First-principles data

Within HSE06+D3, langasite-type STGS is found to have a high-frequency relative permittivity of 3.12.
Within r2SCAN, celestine (strontium sulfate) [Pnma, orthorhombic] (on the r2SCAN+rVV10 structure) is found to have a high-frequency relative permittivity of 2.71.
Within revPBE+D3, anglesite (lead(II) sulfate) [Pnma, orthorhombic] (remark: D3 may have made this false) is found to have a high-frequency relative permittivity of 3.68.
RTA (rubidium titanyl arsenate) was studied in revPBE, where its high-frequency relative permittivity equals 3.69.
Within B3LYP, rock-salt SrO [Fm-3m] is found to have a high-frequency relative permittivity of 3.32. In the lab, it shows an electronic permittivity of 3.2 (rock-salt).
Within r2SCAN, Ba3MgSb2O9 [P6_3/mmc, hexagonal] (on the r2SCAN+D4 structure) is found to have a high-frequency relative permittivity of 3.70.
BaTe4O9 [C2/c] was studied in PBE0, where its high-frequency relative permittivity equals 3.75.
alpha-germanium monoselenide was studied in HSE06, where its high-frequency relative permittivity equals 11.6.